Calculated properties

Q: What does r2SCAN give for AlAs in #216 (under [110] uniaxial tensile stress)?
A: The true tensile stress (at 28.1% tensile strain) is 15.7 GPa, the true tensile stress (at 28.7% tensile strain) is 15.7 GPa, the true tensile stress (at 29.4% tensile strain) is 15.6 GPa, the true tensile stress (at 30% tensile strain) is 15.5 GPa and the true tensile stress (at 31.2% tensile strain) is 15.2 GPa.